Computed values

- bare Ru(0001) surface, reaction C6H5S* + H2O → PhSH + OH* at a full inhibitor layer of benzenethiol (bound by PhSH → C6H5S* + ½ H2; 1.9 per nm²), lateral cell area: 1.57 nm²: r2SCAN+rVV10 d$_{TS}$(H–S) of the bond formed in the reaction 1.38 Å, O–H separation at the saddle point for the bond that breaks 1.86 Å, S-Ru interatomic distance at the TS geometry (min. of 3 bonds broken in the reaction) 2.38 Å, longest of the 3 scissile S–Ru bond lengths in the TS geometry 3.50 Å, C-Ru interatomic distance at the TS geometry (min. of 10 bonds broken in the reaction) 2.13 Å, longest of the 10 scissile C–Ru bond lengths in the TS geometry 2.93 Å
- bare Cu(111) surface, reaction C8H17S* + H2O → OctSH + OH* at a full inhibitor layer of 1-octanethiol (bound by OctSH → C8H17S* + ½ H2; 6.1 per nm²), lateral cell area: 1.48 nm²: r2SCAN+rVV10 d$_{TS}$(H–S) of the bond formed in the reaction 1.38 Å, O–H separation at the saddle point for the bond that breaks 1.64 Å, S-Cu interatomic distance at the TS geometry (min. of 3 bonds broken in the reaction) 2.38 Å, longest of the 3 scissile S–Cu bond lengths in the TS geometry 3.60 Å, lower limit on the imaginary-mode wavenumber at the TS 48 1/cm, ΔE$_{ZPE}$ of the transition state with respect to the isolated reactants 0.01 eV
- bare TiN(100), reaction C6H13S* + H2 → HexSH + H* at a full inhibitor layer of hexanethiol (bound by HexSH → C6H13S* + ½ H2; 5.6 per nm²), 1.78 nm² cell: r2SCAN+rVV10 d$_{TS}$(H–S) of the bond formed in the reaction 1.35 Å, H-H distance at the transition state, for a bond that the reaction breaks 2.28 Å, lower limit on the imaginary-mode wavenumber at the TS 317 1/cm
- bare W(110) surface, reaction C4H9S* + H2O → BuSH + OH* at a full inhibitor layer of butanethiol (bound by BuSH → C4H9S* + ½ H2; 6.1 per nm²), lateral cell area: 1.48 nm²: r2SCAN+rVV10 d$_{TS}$(H–S) of the bond formed in the reaction 1.45 Å, O–H separation at the saddle point for the bond that breaks 1.45 Å, S-W interatomic distance at the TS geometry (min. of 3 bonds broken in the reaction) 2.54 Å, longest of the 3 scissile S–W bond lengths in the TS geometry 3.61 Å, lower limit on the imaginary-mode wavenumber at the TS 468 1/cm, ΔE$_{ZPE}$ of the transition state with respect to the isolated reactants -0.02 eV